cubic ScZrNi2 (Fm-3m) by SevenNet-l3i5 (machine-learned potential) -> speed of sound (longitudinal, polycrystalline) 4.991 km/s, v_t (polycrystal) 2.153 km/s, Debye temperature (elastic) 284.9 K